Mg_Zn + V_O complex at the (21-30)-plane 180° domain wall in wurtzite ZnO, an IDB* with a kink every 2½ cells, whose step moves those kinks, charge 0, defect at (0.333, 0.667, 0) and (-0.333, 0.333, 0) of the non-polar parent's cell, one defect per 89 Å² of wall by PBEsol on r²SCAN+rVV10 geometries (remark: not checked against measurements) → defect–domain-wall binding energy (positive = attractive) 0.171 eV, magnitude of the defect energy difference between the two domains 0.000 eV
cerium substituted on the hafnium site at the 180° domain wall on (100) in ferroelectric Pca2_1 HfO2, with the tetragonal pattern reversed and the polar layers in register, charge 0, defect at (0, 0, 0) of the non-polar parent's cell, one defect per 51 Å² of wall by HSE06 on r²SCAN+rVV10 geometries (remark: not checked against measurements) → defect–domain-wall binding energy (positive = attractive) 0.265 eV, magnitude of the defect energy difference between the two domains 0.003 eV
interstitial O at the 180° domain wall on (100) in polar orthorhombic (Pca21) HfO2, with the tetragonal pattern reversed and the polar layers in register, charge -2, defect at (0, 0, 0.5) of the non-polar parent's cell, one defect per 51 Å² of wall by HSE06 on r²SCAN+rVV10 geometries (remark: not checked against measurements; the interstitial leaves its cage as the wall passes; the defect changes its form as the wall passes; a layer can be half reversed, so the wall's places are only nominal; the extra O can hold its layer partly reversed; the wall slides freely from some places; uncorrected for its images' field, which can attract the wall) → defect–domain-wall binding energy (positive = attractive) 0.406 eV